DFT results

We ran r2SCAN on HSE06 geometries on a defect pair of a Cl atom occupying a C lattice site and a Sc atom occupying a Si lattice site in 4H-silicon carbide (4H polytype, charge +1, spin 1/2, on the quasi-cubic site of C and the quasi-cubic site of Si, about Cs symmetry, nucleus: Si with 4 C at 1.88 to 1.90 Å, 3.31 Å from the atom with the most spin) (remark: the isotropic part lacks core polarization) and found that its ²⁹Si isotropic hyperfine coupling constant is -84.3 MHz and its axial component b of the ²⁹Si hyperfine tensor (A∥ = a + 2b) is -2.07 MHz.